Computed values

rutile-type RuO₂, (100) surface, 11.2 Å thick film by DFT-PBEsol -> work function 5.67 eV [lab value: RuO2 (P42/mnm): work function 4.9 eV]